Simulation summary

L12 AlCu3 by r2SCAN → electrons per atom (filled shells, Cu 3d) 9.7, band centre from the Fermi level (filled shells, Cu 3d) -3.53 eV, electrons per atom (filled shells, Al 3p) 2.7, band centre from the Fermi level (filled shells, Al 3p) -4.11 eV
hexagonal Ti4AsN3 (P6_3/mmc, No. 194) by r2SCAN → energy of formation -1.65 eV/atom